Fe_Si at the perfect screw dislocation in cubic silicon (Fd-3m, No. 227) (Burgers vector 1/2⟨110⟩, line along ⟨110⟩, core structure: glide set, reconstructed with a double period, one defect per 15.4 Å of line) was studied in r²SCAN, where its distance between iron and its closest atom in the bulk, charge -1 equals 2.37 Å, its net charge on the iron atom from Löwdin population analysis, for the bulk defect with total charge -1 equals 0.96 e and its m_Hirshfeld(Fe) in the bulk, q = -1 equals 3.45 μB.